First-principles data

compound & case & theory & remark & result \\
\hline
a free-standing (100) film of 6 cation layers cut from polar orthorhombic (Pca21) ZrO2 & polar axis c, 1×2 cell, bare, doped with 2 N for O and 1 O vacancy per 51 Å² cell, dopants in the middle layers & one-shot HSE06 on r²SCAN+rVV10 orbitals and geometries & not checked against measurements; the doped film is only metastable & energy of solution of nitrogen from NH$_{3}$, releasing H$_{2}$O 3.030 eV per N \\
free-standing ($\bar{1}$11) slab of monoclinic (P21/c) HfO$_{2}$ with 6 cation layers & bare, doped with 1 N for O and 1 F for O per 44 Å² cell, dopants in the middle layers & PBEsol on r²SCAN+rVV10 geometries & not checked against measurements & solution energy (taking up HF and NH3 and giving off H2O) 1.656 eV per N; magnitude of the doping-induced change in the vacuum-level step 0.11 eV \\
free-standing ($\bar{1}$11) slab of monoclinic (P21/c) Hf$_{0.5}$Zr$_{0.5}$O$_{2}$ with 6 cation layers & Hf and Zr in alternate planes, bare, doped with 2 N for O and 1 O vacancy per 44 Å² cell, dopants in the middle layers & LDA on r²SCAN+rVV10 geometries & not checked against measurements & energy of solution of nitrogen from NH$_{3}$, releasing H$_{2}$O 3.198 eV per N; magnitude of the doping-induced change in the vacuum-level step 0.25 eV \\